DFT results

Task: estimate the revTPSS result for Ca<sub>2</sub>BiNbO<sub>6</sub> (#25) (remark: doubtful).
Answer: electron effective mass m* 2.25 m_0

Q: What does PBE+D3(BJ) give for monoclinic In6TeSSe4 (Cm) (under biaxial strain of -2.4% in the (001) plane)?
A: The volume is 26.5 Å³ per atom.

Task: estimate the PBE result for Ti2MnRu (P4/mmm).
Answer: net magnetization 0.11 μB/atom

Q: What does HSE06@PBE give for ordered Sn<sub>0.5</sub>Ge<sub>0.5</sub>O (#36) (under 3 GPa)?
A: The calculated VBM–CBM gap is 2.03 eV.

Q: What does PET-OMat-S (machine-learned potential) give for SnSi<sub>5</sub> (#44)?
A: The volume is 22.5 Å³ per atom.

Task: estimate the PBE result for hcp La (P63/mmc) (+2% biaxial strain in the (0001) plane).
Answer: average v<sub>F</sub> 3.236 10⁵ m/s and average in-plane stress (tensile positive) 0.917 GPa

Q: What does r²SCAN give for PbCl<sub>2</sub> (lead dichloride) (#225) (ε = +3% along [110], all other strain components zero)?
A: The energy relative to the unstrained structure is 3.991 meV/atom and the longitudinal stress in uniaxial tension (+) or compression (−) is 1.640 GPa.

Task: estimate the PBEsol result for ordered Sn<sub>0.75</sub>Ge<sub>0.25</sub>O<sub>2</sub> (#71).
Answer: hole effective mass m<sub>h</sub>* harmonically averaged over directions 1.371 m_0

Task: estimate the PBEsol result for Sc<sub>3</sub>AlIn<sub>2</sub>N<sub>6</sub> (#157).
Answer: D<sub>calc</sub> 4.788 g/cm^3, average nearest-neighbor distance 2.017 Å, cell parameter a 6.015 Å, cell parameter along the c axis 5.264 Å and mean bond length between the Sc site and its 4 nearest neighbours 2.083 Å

Task: estimate the PBEsol result for RhCoAl<sub>4</sub> (#123).
Answer: volume 15.6 Å³ per atom

Q: What does WC give for TiS<sub>2</sub> (titanium(IV) sulfide) (#164)?
A: The calculated VBM–CBM gap is 0.00 eV.
Experiment gives it an optical gap of 0.7 eV (C6 (CdI2 type), 298 K, near-stoichiometric, slightly Ti-rich).

Task: estimate the PBE result for PbGeSTe (#59) (remark: doubtful).
Answer: hole effective mass m<sub>h</sub>* harmonically averaged over directions 0.100 m_0

Q: What does LDA give for CaGe<sub>2</sub> (calcium digermanide) (#65) (remark: doubtful: it includes the strain energy of another functional's geometry)?
A: The formation energy from the elements is -0.45 eV per atom.

Task: estimate the LDA result for ScTiAl<sub>2</sub>O<sub>6</sub> (#121) (under 5 GPa).
Answer: D(E) averaged from about 0.2 eV below to about 0.2 eV above E<sub>F</sub> 0.208 states/eV per atom, spin polarization near the Fermi level 77.86 % and highest spin moment of any atom 0.711 μ_B

Task: estimate the PBEsol result for Sn<sub>3</sub>Si<sub>3</sub>C<sub>2</sub>Ge<sub>4</sub> (#25) ((100) plane strained biaxially by -1%).
Answer: volume 19.7 Å³ per atom

Task: estimate the AM05 result for Cr<sub>2</sub>MoO<sub>9</sub> (#164).
Answer: D(E) averaged from about 0.4 eV below to about 0.4 eV above E<sub>F</sub> 0.479 states/eV per atom